## K₃Cr₄S₈ (R-3m, #166)
DFT (PBE) results
net spin moment: 0.7 μ_B/atom